Compound  Symmetry  Functional  Result
KBiHgF6  No. 163  DFT (r2SCAN)  avg. Bader vol. (K) 20.8 Å^3; avg. Bader vol. (Bi) 18.4 Å^3; avg. Bader vol. (Hg) 19.6 Å^3; avg. Bader vol. (F) 18.2 Å^3
SrAg3Au8  No. 160  DFT (r2SCAN)  avg. Bader vol. (Sr) 17.5 Å^3; avg. Bader vol. (Ag) 19.6 Å^3; avg. Bader vol. (Au) 20.3 Å^3
t-LaVO4  -  DFT (r2SCAN)  avg. Bader vol. (La) 17.9 Å^3; avg. Bader vol. (V) 7.6 Å^3; avg. Bader vol. (O) 16.4 Å^3
MnInPuCl6  P-31c  r2SCAN+U  avg. Bader vol. (Mn) 11.5 Å^3; avg. Bader vol. (In) 33.1 Å^3; avg. Bader vol. (Pu) 20.7 Å^3; avg. Bader vol. (Cl) 34.2 Å^3
V2O3F  No. 63  r2SCAN+U  avg. Bader vol. (V) 7.5 Å^3; avg. Bader vol. (O) 12.2 Å^3; avg. Bader vol. (F) 11.7 Å^3
Cs2RbAl3F12  No. 166  DFT (r2SCAN)  avg. Bader vol. (Cs) 35.9 Å^3; avg. Bader vol. (Rb) 23.3 Å^3; avg. Bader vol. (Al) 3.0 Å^3; avg. Bader vol. (F) 14.3 Å^3
Sr3La3Zn2RuO12  No. 8  DFT (r2SCAN)  avg. Bader vol. (Sr) 16.7 Å^3; avg. Bader vol. (La) 18.3 Å^3; avg. Bader vol. (Zn) 8.0 Å^3; avg. Bader vol. (Ru) 9.4 Å^3; avg. Bader vol. (O) 13.5 Å^3
MgVCu4Al2  No. 123  DFT (r2SCAN)  avg. Bader vol. (Mg) 5.2 Å^3; avg. Bader vol. (V) 10.9 Å^3; avg. Bader vol. (Cu) 17.8 Å^3; avg. Bader vol. (Al) 9.7 Å^3
Rb2AgTaSe4  No. 70  r2SCAN+rVV10  avg. Bader vol. (Rb) 29.2 Å^3; avg. Bader vol. (Ag) 23.0 Å^3; avg. Bader vol. (Ta) 15.6 Å^3; avg. Bader vol. (Se) 39.1 Å^3
Mg5Pd6Bi  No. 65  DFT (r2SCAN)  avg. Bader vol. (Mg) 5.7 Å^3; avg. Bader vol. (Pd) 24.8 Å^3; avg. Bader vol. (Bi) 22.4 Å^3
CaPtCuGa2  No. 119  DFT (r2SCAN)  avg. Bader vol. (Ca) 13.9 Å^3; avg. Bader vol. (Pt) 25.2 Å^3; avg. Bader vol. (Cu) 15.9 Å^3; avg. Bader vol. (Ga) 18.0 Å^3
ZrPt6Ga  No. 123  DFT (r2SCAN)  avg. Bader vol. (Zr) 11.2 Å^3; avg. Bader vol. (Pt) 17.2 Å^3; avg. Bader vol. (Ga) 10.7 Å^3